Computed values

We ran optB88-vdW//rev-vdW-DF2 on the dissociation of adsorbed CF$_{3}$C(O)O into adsorbed CF$_{3}$CO and O on Ru(0001) (remark: not checked against measurements) and found that its ΔE$_{rxn}$ (species adsorbed separately) is -0.39 eV.
We ran r2SCAN+rVV10 on the reaction SiH3(NiPr2) → SiH2(NiPr2)* + H* (SiH3(NiPr2) = (diisopropylamino)silane) at a full inhibitor layer of aniline (bound by aniline → C6H6N* + ½ H2; 2.6 per nm²), less one molecule per cell, on Mo (110), bare (surface cell area 1.54 nm²) (remark: not checked against measurements; other bonds change too) and found that its reaction energy to the adsorbed products, relative to the separated reactants is -4.22 eV.
We ran rev-vdW-DF2//r2SCAN+rVV10 on the reaction O-H* + Hf(MeCp)2Me2 → O-Hf(MeCp)Me2* + MeCpH (Hf(MeCp)2Me2 = dimethylbis(methylcyclopentadienyl)hafnium) at a full inhibitor layer of bis(dimethylamino)dimethylsilane (bound by SiMe2(NMe2)2 + H* → SiC4H12N* + C2H7N; 1.7 per nm²) on amorphous HfO$_{2}$ with 6.7 OH/nm² (surface cell area 1.19 nm²) (remark: not checked against measurements; a surface atom is drawn up, over an unknown barrier; one patch of a glass that a learned potential made) and found that its reaction energy to the adsorbed products, relative to the separated reactants is 2.06 eV and its reaction energy including product desorption, relative to the separated reactants is 1.24 eV.
We ran rev-vdW-DF2 on the reaction Rh(acac)(cod)* → Rh(cyclo[CH2CH2CHCHCH2CHCHCH])(acac)* + H* on Rh(111) (acac: acetylacetonate, cod: 1,5-cyclooctadiene) (remark: this method puts whole depositions too far uphill) and found that its ΔE$_{rxn}$ (species adsorbed separately) is -0.28 eV.
We ran r2SCAN+rVV10 on the reaction Ru(tmm)(CO)3 → Ru(tmm)(CO)2* + CO (Ru(tmm)(CO)3 = tricarbonyl(trimethylenemethane)ruthenium) at a full inhibitor layer of benzotriazole (bound by benzotriazole + OH* → C6H4N3* + H2O; 2.1 per nm²), less one molecule per cell, on amorphous SiO2 with 4.1 OH per nm² (1.45 nm² cell) (remark: not checked against measurements; one patch of a glass that a learned potential made; the reference layer relaxed to a lower form; the slab has a lower form) and found that its reaction energy to the adsorbed products, relative to the separated reactants is 0.89 eV and its reaction energy including product desorption, relative to the separated reactants is 1.15 eV.
When the reaction CuCl* + BH2* → Cu* + BH2Cl* on Cu(111) is calculated with optB88-vdW//rev-vdW-DF2 (remark: this method puts whole depositions too far uphill), the ΔE$_{rxn}$ (species adsorbed separately) is -0.02 eV.
We ran RPBE//rev-vdW-DF2 on the reaction CHCHC* → CHCC* + H* on Sc/Si-terminated ScSi(010) (axes c < a < b) (remark: not checked against measurements; the program warned about an electronic state) and found that its ΔE$_{rxn}$ (species adsorbed separately) is 0.47 eV.
When the reaction Si-O + NH3 → Si-NH2 + H-O of one molecule with one Si-O bond in amorphous SiOCN with 11 at.% H (Si$_{40}$O$_{40}$N$_{18}$C$_{10}$H$_{14}$ model) (at one 1.68 Å bond picked for a low transition state, with the attacked Si bonded to 2 O, 1 N and 1 C, and the leaving O to 2 Si at an angle of 153° to the bond) is calculated with r2SCAN on r2SCAN+rVV10 geometries (remark: the same calculation in r2SCAN+rVV10 missed its lab check on reaction energies; the glass is a bond-switching model), the net reaction energy E$_{rxn}$ (reference: molecule in vacuum and empty glass matrix, negative values favorable) is -0.07 eV.
We ran rev-vdW-DF2 on r2SCAN+rVV10 geometries on the reaction Si-CH3 + NH3 → Si-NH2 + CH4 of one molecule with one Si-CH3 bond in a-SiC:H with 42 at.% H (modeled as Si$_{40}$C$_{44}$H$_{60}$) (at one 1.86 Å bond picked for a low product, with the attacked Si bonded to 4 C, and the leaving C to 3 H and 1 Si at angles of 107°, 113° and 114° to the bond) (remark: the same calculation in r2SCAN+rVV10 missed its lab check on reaction energies; the glass is a bond-switching model) and found that its overall reaction energy from the separated molecule and glass to the reacted glass and gaseous by-product (negative if exothermic) is -0.77 eV.
We ran r2SCAN+rVV10 on the reaction SiH2Cl* → SiH2* + Cl* (decomposition of an adsorbed fragment; the group's Cl moves to a surface Si atom that is three or more bonds from its site, and its Si atom bonds to a surface Si atom that is two bonds from its site) at the two atoms of one dimer (Si-SiH2Cl and Si-Cl) on otherwise clean Si(001)-2×1 with an in-plane strain of −3.0% (2.22 nm² supercell) (remark: not checked against measurements) and found that its E$_{rxn}$ to the product, at the best site located is -0.89 eV.
We ran rev-vdW-DF2 on *SiClI → *SiCl + *I on C54-TiSi$_{2}$(111) (Si-terminated) (remark: not checked against measurements) and found that its ΔE$_{rxn}$ (species adsorbed separately) is -0.13 eV.
We ran rev-vdW-DF2 on the reaction Al(C2H5)Br2* → AlBr2* + C2H5* on Al-terminated Al3Ti(110) (remark: this method puts whole depositions too far uphill) and found that its ΔE$_{rxn}$ (species adsorbed separately) is 0.26 eV.
We ran optB88-vdW//rev-vdW-DF2 on bond cleavage in Ti(CH$_{3}$)$_{2}$* to yield Ti(CH$_{3}$)* and CH$_{3}$* on the Si-terminated TiSi(210) slab (bulk cell with b < c < a) (remark: this method puts whole depositions too far uphill) and found that its ΔE$_{rxn}$ (species adsorbed separately) is 0.84 eV.
We ran r2SCAN+rVV10 on the reaction Si-O + CH3OH → Si-OCH3 + H-O of one molecule with one Si-O bond in OSG network (SiCOH) of composition Si$_{27}$C$_{18}$O$_{45}$H$_{54}$ with 1.5 silicon atoms per CH3 group (averaged over 3 representative bonds) (remark: this method missed its lab check on reaction energies; the glass is a bond-switching model) and found that its net reaction energy E$_{rxn}$ (reference: molecule in vacuum and empty glass matrix, negative values favorable) is 0.07 eV.
We ran rev-vdW-DF2//r2SCAN+rVV10 on the reaction H(g) + H* → H2(g) (abstraction by a radical) at a surface Ge atom next to Ge on H-terminated Si(001)-(2×1) (2.36 nm² supercell) (remark: not checked against measurements) and found that its E$_{rxn}$ (separated products vs. separated reactants) is -1.62 eV, its reaction energy to the adsorbed product state, referenced to the separated reactants, before desorption is -1.66 eV and its E$_{des}$ (product) is 0.04 eV.
When the reaction Ta-N + H2O → Ta-OH + H-N of one molecule with one Ta-N bond in amorphous Ta3N5 (mean over 3 typical bonds) is calculated with rev-vdW-DF2 on r2SCAN+rVV10 geometries (remark: the same calculation in r2SCAN+rVV10 missed its lab check on reaction energies; a learned potential made the glass; the search is unsure in glasses with a metal; many such bonds gave no path; at some sites the attacked bond doesn't fully break), the net reaction energy E$_{rxn}$ (reference: molecule in vacuum and empty glass matrix, negative values favorable) is -0.73 eV.
We ran r2SCAN+rVV10//rev-vdW-DF2 on Ta(NH$_{3}$)F$_{4}$* → Ta(NH$_{2}$)(HF)F$_{3}$* on the N-terminated ε-TaN(10-11) surface (remark: this method puts whole depositions too far uphill) and found that its ΔE$_{rxn}$ (species adsorbed separately) is 0.95 eV.
When SiHBr$_{2}$_ads → SiHBr_ads + Br_ads on silicon-terminated NbSi$_{2}$(10-12) is calculated with RPBE//rev-vdW-DF2 (remark: not checked against measurements), the ΔE$_{rxn}$ (species adsorbed separately) is -0.67 eV.
When the AlH(CH$_{3}$)$_{2}$ + CoCl$_{2}$ → AlH(CH$_{3}$)$_{2}$Cl + CoCl reaction with all species adsorbed on Al/Co-terminated CoAl(110) is calculated with RPBE//rev-vdW-DF2 (remark: this method puts whole depositions too far uphill; the program warned about an electronic state), the ΔE$_{rxn}$ (species adsorbed separately) is -0.31 eV.
When the reaction Si-N + HCl → Si-Cl + H-N of one molecule with one Si-N bond in amorphous Si3N4 (lowest found in a search over such bonds) is calculated with r2SCAN on r2SCAN+rVV10 geometries (remark: the same calculation in r2SCAN+rVV10 missed its lab check on reaction energies; a learned potential made the glass; the attacked bond doesn't fully break), the net reaction energy E$_{rxn}$ (reference: molecule in vacuum and empty glass matrix, negative values favorable) is 0.27 eV.
When the reaction cyclo[CH2CH2CH2CH2CH]* → cyclo[CH2CH2CH2CHCH]* + H* on Ni/Si-terminated NiSi(010) (axes b < a < c) is calculated with r2SCAN+rVV10//rev-vdW-DF2 (remark: not checked against measurements), the ΔE$_{rxn}$ (species adsorbed separately) is -0.68 eV.
We ran rev-vdW-DF2//r2SCAN+rVV10 on the reaction Ru(tmm)(CO)3 → Ru(tmm)(CO)2* + CO (Ru(tmm)(CO)3 = tricarbonyl(trimethylenemethane)ruthenium) at a full inhibitor layer of acetic acid (bound by AcOH + OH* → C2H3O2* + H2O; 3.9 per nm²), less one molecule per cell, on amorphous Ta$_{2}$O$_{5}$ with 4.7 OH/nm² (surface cell area 1.27 nm²) (remark: not checked against measurements; one patch of a glass that a learned potential made; other bonds change too; the slab has a lower form) and found that its reaction energy to the adsorbed products, relative to the separated reactants is 0.59 eV and its reaction energy including product desorption, relative to the separated reactants is 0.71 eV.
We ran rev-vdW-DF2 on the reaction CH2NC(CH3)NC* → CHNC(CH3)NC* + H* on Ni(111) (remark: not checked against measurements) and found that its ΔE$_{rxn}$ (species adsorbed separately) is -0.18 eV.
When the dissociation of adsorbed CH$_{3}$CH$_{2}$CH$_{2}$CH$_{2}$ into adsorbed CH$_{3}$CH$_{2}$CHCH$_{2}$ and H on Ir(211) is calculated with RPBE//rev-vdW-DF2 (remark: not checked against measurements), the ΔE$_{rxn}$ (species adsorbed separately) is -0.59 eV.